DFT results

SbTe in P$\bar{3}$m1, Be$_{\mathrm{Sb}}$ defect (site 2 of 3), sublattice concentration 1/18 by HSE (remark: doubtful: it includes the strain energy of another functional's geometry) => substitution energy 0.18 eV
Ba2MgCu3Sb4 in C222, Au substituting for Cu (4-fold site), 1 in 9 by r²SCAN => substitution energy -0.53 eV
Ca$_2$Ir$_4$ZnSi$_3$ (calcium iridium zinc silicide) in P$\bar{4}$m2, Al$_{\mathrm{Si}}$ defect (4-fold site), sublattice concentration 1/9 by r²SCAN-L (remark: doubtful: it includes the strain energy of another functional's geometry) => substitution energy -0.29 eV
PtAgCuAl$_9$ intermetallic in P4mm, Ga$_{\mathrm{Al}}$ defect (site 9 of 9), sublattice concentration 1/36 by r²SCAN+rVV10 => substitution energy 0.10 eV
LiVN$_2$ (lithium vanadium nitride) in I$\bar{4}$2d, Zn$_{\mathrm{Li}}$ defect, sublattice concentration 1/8 by GGA-PBEsol => substitution energy 1.08 eV
As$_2$Se$_3$ in C2/m, Sc$_{\mathrm{As}}$ defect (6-fold site), sublattice concentration 1/12 by rVV10 => substitution energy -3.91 eV
TaAs (tantalum arsenide) in I4$_1$md, Si$_{\mathrm{As}}$ defect, sublattice concentration 1/18 by optB88-vdW (remark: doubtful: it includes the strain energy of another functional's geometry) => substitution energy 0.56 eV
TiNb6Ga in Amm2, Mo substituting for Ti, 1 in 4 by r²SCAN => substitution energy 0.18 eV
HfRhCoIn intermetallic in I$\bar{4}$m2, Fe$_{\mathrm{Rh}}$ defect, sublattice concentration 1/8 by r²SCAN (remark: doubtful: the cells may be in different spin or electronic states, so their differences needn't come from the stated change) => substitution energy 2.10 eV
Ge$_7$Si$_2$Sn$_7$ in P3m1, In$_{\mathrm{Ge}}$ defect (site 3 of 7), sublattice concentration 1/21 by SOGGA (remark: doubtful: it includes the strain energy of another functional's geometry) => substitution energy 0.59 eV
AgIn$_5$S$_4$Se$_4$ in P$\bar{4}$2m, P$_{\mathrm{Se}}$ defect, sublattice concentration 1/8 by r²SCAN => substitution energy 1.73 eV
BaTiO$_3$ (barium titanium oxide) in P2$_1$/m, Cs$_{\mathrm{Ba}}$ defect, sublattice concentration 1/6 by GGA-PBEsol => substitution energy 4.78 eV
AsS$_2$SeSn$_4$ in P2/m, Br$_{\mathrm{S}}$ defect (site 1 of 2), sublattice concentration 1/8 by r²SCAN => substitution energy -0.06 eV
tetragonal InTe in I4/mcm, Ca substituting for In (10-fold site), 1 in 16 by HSE (remark: doubtful: the cell's symmetry or starting geometry may have kept it from a lower structure) => substitution energy -2.00 eV
SrNbIr$_2$Al intermetallic in I$\bar{4}$m2, Zr$_{\mathrm{Nb}}$ defect, sublattice concentration 1/5 by DFT-LDA (remark: doubtful: it includes the strain energy of another functional's geometry) => substitution energy -0.73 eV
LiBaP in P-6m2, La substituting for Ba, 1 in 8 by SevenNet-0 (machine-learned potential) => substitution energy -0.44 eV
Sc4PtAu2Zn in R-3m, Ga substituting for Pt, 1 in 4 by HSE (remark: doubtful: it includes the strain energy of another functional's geometry) => substitution energy 1.56 eV
YTi2Co2 in I4/mmm, Cu substituting for Co, 1 in 10 by DFT-LDA (remark: doubtful: it includes the strain energy of another functional's geometry) => substitution energy 0.81 eV
Ti3Pt in Pm-3n, Mo substituting for Pt, 1 in 8 by DFT-LDA (remark: doubtful: it includes the strain energy of another functional's geometry) => substitution energy 2.92 eV
HgZn3Te4 in Pmn21, Ag substituting for Hg, 1 in 4 by r²SCAN+SOC (remark: doubtful: it includes the strain energy of another functional's geometry) => substitution energy 0.55 eV
YAu$_8$Al$_2$ intermetallic in C2/m, Zr$_{\mathrm{Y}}$ defect, sublattice concentration 1/4 by N12 (remark: doubtful: it includes the strain energy of another functional's geometry) => substitution energy 1.13 eV
alpha-FeSi$_2$, Ga$_{\mathrm{Si}}$ defect, sublattice concentration 1/16 by HSE => substitution energy -0.17 eV
Ge$_5$Si in P31m, In$_{\mathrm{Si}}$ defect, sublattice concentration 1/6 by MACE-MPA-0 (machine-learned potential) => substitution energy 0.58 eV
Zr4InN3 in P63/mmc, O substituting for N (site 2 of 2), 1 in 18 by TM (remark: doubtful: it includes the strain energy of another functional's geometry) => substitution energy -1.15 eV
Ga4N3As in Pm, Si substituting for As, 1 in 4 by DFT-LDA (remark: doubtful: it includes the strain energy of another functional's geometry) => substitution energy 0.50 eV
SrMg$_4$La$_5$ intermetallic in P4/mmm, Y$_{\mathrm{La}}$ defect (8-fold site), sublattice concentration 1/20 by SevenNet-l3i5 (machine-learned potential) (remark: doubtful: it relaxed to a cell whose proportions differ from the given one's by over 8%) => substitution energy 0.05 eV
Sc$_2$MnPd$_9$ intermetallic in P4/mmm, Hf$_{\mathrm{Sc}}$ defect, sublattice concentration 1/4 by HSE => substitution energy -0.28 eV
GeSi$_{10}$Sn in Pmm2, Co$_{\mathrm{Si}}$ defect (site 7 of 10), sublattice concentration 1/20 by MACE-MPA-0 (machine-learned potential) => substitution energy 1.09 eV
CCr$_4$N$_3$Nb$_4$ in Amm2, S$_{\mathrm{N}}$ defect (site 2 of 2), sublattice concentration 1/6 by OFR2 (remark: doubtful: it includes the strain energy of another functional's geometry) => substitution energy 3.26 eV
MgSnZn$_2$O$_4$ (magnesium tin zinc oxide) in Cm, Cd$_{\mathrm{Zn}}$ defect (site 2 of 2), sublattice concentration 1/8 by GGA-PBEsol => substitution energy 0.59 eV
TiAg$_2$Al$_9$ intermetallic in P4/mmm, Au$_{\mathrm{Ag}}$ defect, sublattice concentration 1/8 by GGA-PBEsol => substitution energy -0.68 eV
CFeLaN in P4/nmm, Ga$_{\mathrm{Fe}}$ defect, sublattice concentration 1/8 by HSE (remark: doubtful: the cells may be in different spin or electronic states, so their differences needn't come from the stated change) => substitution energy -7.54 eV